According to HSE06-D3(BJ)//r2SCAN+rVV10, the reaction PH3(g) → PH2* + H* (dissociative adsorption) at the two atoms of one dimer (bare Si and bare Si) on 2×1-reconstructed Si(001), otherwise Br-terminated (A = 2.36 nm² per surface cell) (remark: not checked against measurements) has an adsorption energy before reaction (negative if bound) of -1.64 eV and a reaction energy (from the separated reactants to the product) of -2.57 eV.